Calculated properties

* Pt8Al in I4/mmm, -2% uniaxial strain along [001]: PBEsol density of states within about 0.2 eV of the Fermi level 0.914 states/eV per atom, energy relative to the unstrained cell 2.670 meV/atom, uniaxial stress, positive in tension -2.825 GPa
* Ni₃Pd₂Al in C2/m, #12: r2SCAN density of states within about 0.2 eV of the Fermi level 1.053 states/eV per atom
* MnFe₅Ni₂ in I4/mmm, #139: WC density of states within about 0.2 eV of the Fermi level 1.478 states/eV per atom, spin polarisation near the Fermi level -28.17 %, largest spin moment on one atom 2.403 μB
* HfFe4Pt in F-43m, spins up-up-down-down: LDA density of states within about 0.2 eV of the Fermi level 1.862 states/eV per atom, largest spin moment on one atom 1.380 μB, energy relative to the parallel start 163.5 meV per Fe atom
* AgAuNiIn in P3m1, #156: rev-vdW-DF2 density of states within about 0.2 eV of the Fermi level 0.543 states/eV per atom, mean Fermi velocity 5.521 10⁵ m/s
* Y₆PdIn₂ in P-62m, #189, shear strain of +3.6% between the [1-100] and [11-20] directions: PBEsol density of states within about 0.2 eV of the Fermi level 1.477 states/eV per atom, energy relative to the unstrained cell 2.635 meV/atom, shear stress 0.875 GPa
* Au₅Zn in P-62m, #189, uniaxially strained by -1.5% along [0001], zero transverse strain: r2SCAN density of states within about 0.2 eV of the Fermi level 0.259 states/eV per atom, uniaxial stress, positive in tension -2.752 GPa
* Pt₅SnSb in P4/mmm, #123, 12 GPa: LDA density of states within about 0.2 eV of the Fermi level 0.413 states/eV per atom
* Zr₂TiWSi₄ in Pm, #6: PBEsol density of states within about 0.2 eV of the Fermi level 0.535 states/eV per atom
* PdTe in Fm-3m: WC density of states within about 0.2 eV of the Fermi level 0.610 states/eV per atom, mean Fermi velocity 9.503 10⁵ m/s
* NbV₄Co₅ in P4/mmm, #123: BEEF-vdW density of states within about 0.2 eV of the Fermi level 1.262 states/eV per atom
* Ni₂W₂Si₃Ge in P4mm, #99, shear strain of +3% between the [100] and [001] directions: HSE06 density of states within about 0.2 eV of the Fermi level 0.552 states/eV per atom, energy relative to the unstrained cell 1.275 meV/atom, shear stress 0.643 GPa